Computed values

When GeSiC2 in P-4m2 (+1.2% biaxial strain in the (001) plane) is calculated with TM, the elastic strain energy is 3.203 meV atom⁻¹ and the mean in-plane stress (negative in compression) is 4.059 GPa.
When CaLa₂Mg in P4mm is calculated with SCAN (remark: doubtful: it includes the strain energy of another functional's geometry), the E_f is -0.03 eV atom⁻¹.
When unstrained Ta2O5 (orthorhombic) is measured, the band gap is 4.1 eV. When Ta₂O₅ in Pmmn (-3% biaxial (001) strain at constant perpendicular cell length) is calculated with r2SCAN+SOC, the theoretical VBM–CBM gap is 3.18 eV.
We ran r²SCAN on Rb₂Na₂HgAs₂ in R3̄m (remark: without LO-TO splitting) and found that its highest-frequency Γ mode without LO–TO splitting is 238 cm^-1.